First-principles data

With PET-OMat-S (machine-learned potential), we obtain for sulfur replacing antimony (S_Sb) (site 1 of 6) in Ga4In3AsSb6 (Cm) (1-in-18 replacement) a substitution energy of -0.74 eV.
With GGA-PBEsol, we obtain for Rb2PdF3Br (Amm2) (remark: doubtful) a me* of 1.51 m0.